Calculated properties

formula; symmetry; method; elastic modulus C44 [GPa]; ν_VRH; longitudinal acoustic velocity (polycrystalline average) [km s⁻¹]; polycrystalline shear wave velocity [km s⁻¹]; θD from the mean sound velocity [K]
LuSc5N6; P-3m1; PET-MAD-S 1.6 (machine-learned potential); 165.5; 0.167; 8.467; 5.352; 775.8
HfTi2Pt4As4; I-42m; PET-MAD-S 1.6 (machine-learned potential); 51.10; 0.368; 4.176; 1.908; 236.8
Ag2ZnPbS4; I-4; SevenNet-0 (machine-learned potential); 9.17; 0.443; 3.479; 1.116; 130.5
SrOs2O6; P-31m; SevenNet-l3i5 (machine-learned potential); 26.20; 0.341; 4.085; 2.005; 275.6